Computed values

r²SCAN+rVV10 run on orthorhombic Bi₃PtO₇ (C222₁), (011) face finished: surface formation energy = 0.86 J m-2
r²SCAN+rVV10 run on monoclinic Mg₄Mo₂O₉ (C2/c) finished: ΔEf = -2.59 eV/atom
r2SCAN run on Fe6Ga2Al (C2/m) finished: net magnetization = 1.69 μB per atom
the study of a defect (r²SCAN, against HSE06's band edges) run on rock-salt ZnO, Au interstitial (Auᵢ) finished: ΔEf of the defect at midgap under optimal growth conditions for its formation = 5.65 eV, formation energy of the interstitial with the Fermi level at midgap, referenced to the pure element = 5.65 eV
r2SCAN run on orthorhombic ZrTa₂C (Cmmm), Si interstitial (Siᵢ) (remark: with one C atom pushed out of its site, with the framework broken) finished: Si–host binding energy for a single guest atom = -1.71 eV
DD-r²SCANH with spin-orbit coupling run on delafossite LaCuO2 (R-3m) finished: bandgap difference (lowest direct − fundamental, DD-r2SCANH) = 0.03 eV
r2SCAN run on orthorhombic ZrMoMn (Imma), (031) face finished: surface formation energy = 2.29 J m-2
r²SCAN+rVV10 run on trigonal CaGe₂ (P-3m1) finished: incompressibility = 58 GPa
HSE06 run on orthorhombic Hg₂BeTe₃ (Cmc2₁) finished: computed Eg^dir = 1.16 eV
r2SCAN run on tetragonal LaNb₂Ge₂ (I4/mmm) finished: density ρ = 7.47 g cm⁻³, signed distance to the hull of all other phases (positive above) = 23 meV atom⁻¹, atomization energy per atom = 5.59 eV/atom, DOS at the Fermi level = 0.32 per eV per atom
r²SCAN, at 300 K with vibrations run on Sc3Se4 (C2/m) finished: V(300 K) from r2SCAN with phonon contributions = 23.24 Å³/atom
r2SCAN run on tetragonal GeSiS₄ (I-4) finished: electron DOS mass = 1.11 m_0, hole density-of-states effective mass = 3.72 m_0, minimum energy separation to the next conduction band for states near the CBM = 1.08 eV, effective electron mass mn* in the direction of lowest mass = 0.61 m_0, maximum directional electron effective mass = 1.57 m_0, splitting between the spin-up and spin-down conduction band minima = 0.00 eV